When Rb2 S4 Sn1 U1 (P2/m, no. 10) is calculated with r2SCAN+rVV10 shifted to the HSE06 gap, the long-wavelength refractive index is 2.38, the ε∞ is 5.67, the refractive index at a wavelength of 589 nm is 2.62, the Δn (long-wavelength limit) is 0.294, the refractive-index anisotropy at 589 nm is 0.503 and the absorption threshold for vertical transitions at α = 1 μm⁻¹ is 2.42 eV.

We ran r2SCAN+U shifted to the HSE06 gap on F5 Fe1 Pu1 (C2/c, no. 15) and found that its long-wavelength refractive index is 1.51, its ε∞ is 2.28, its refractive index at a wavelength of 589 nm is 1.52, its Δn (long-wavelength limit) is 0.028, its refractive-index anisotropy at 589 nm is 0.030 and its Vd is 61.

When Cs1 F8 H2 W1 (P-1, no. 2) is calculated with r2SCAN+U shifted to the HSE06 gap, the long-wavelength refractive index is 1.47, the ε∞ is 2.17, the refractive index at a wavelength of 589 nm is 1.49, the Δn (long-wavelength limit) is 0.042, the refractive-index anisotropy at 589 nm is 0.044 and the absorption threshold for vertical transitions at α = 1 μm⁻¹ is 6.15 eV.

When S1 Sc2 Se2 (C2/m, no. 12) is calculated with r2SCAN shifted to the HSE06 gap, the long-wavelength refractive index is 2.76, the ε∞ is 7.61, the refractive index at a wavelength of 589 nm is 3.17, the Δn (long-wavelength limit) is 0.070, the refractive-index anisotropy at 589 nm is 0.158 and the absorption threshold for vertical transitions at α = 1 μm⁻¹ is 2.33 eV.

We ran r2SCAN shifted to the HSE06 gap on Ba1 O2 Zn1 (Pnma, no. 62) and found that its long-wavelength refractive index is 1.93, its ε∞ is 3.74, its refractive index at a wavelength of 589 nm is 1.98, its Δn (long-wavelength limit) is 0.041, its refractive-index anisotropy at 589 nm is 0.046 and its Vd is 30.

When Gd1 Mo5 O8 (P21/c, no. 14) is calculated with r2SCAN+U shifted to the HSE06 gap, the long-wavelength refractive index is 2.79, the ε∞ is 7.78, the refractive index at a wavelength of 589 nm is 3.16, the Δn (long-wavelength limit) is 0.065, the refractive-index anisotropy at 589 nm is 0.252 and the absorption threshold for vertical transitions at α = 1 μm⁻¹ is 1.52 eV.

We ran r2SCAN+rVV10 shifted to the HSE06 gap on Ag1 Ba2 P1 (R3m, no. 160) and found that its long-wavelength refractive index is 3.06, its ε∞ is 9.36, its refractive index at a wavelength of 589 nm is 3.67, its Δn (long-wavelength limit) is 0.102, its refractive-index anisotropy at 589 nm is 0.868 and its absorption threshold for vertical transitions at α = 1 μm⁻¹ is 1.46 eV.

When F2 H6 N2 Pb1 (C2/m, no. 12) is calculated with r2SCAN+rVV10 shifted to the HSE06 gap, the long-wavelength refractive index is 1.65, the ε∞ is 2.71, the refractive index at a wavelength of 589 nm is 1.68, the Δn (long-wavelength limit) is 0.095, the refractive-index anisotropy at 589 nm is 0.110 and the Vd is 32.